Within r²SCAN, the Ta-W compound Ta$_{3}$W [P4/mmm, no. 123] (remark: doubtful) is found to have an enthalpy of mixing ΔH$_{mix}$ with respect to pure Im$\bar{3}$m tungsten and Im$\bar{3}$m tantalum of -40.79 meV per atom.
Within HSE, Ta5W3 [Im-3m] (remark: doubtful) is found to have an enthalpy of mixing ΔH$_{mix}$ with respect to pure Im$\bar{3}$m tungsten and Im$\bar{3}$m tantalum of -48.06 meV per atom.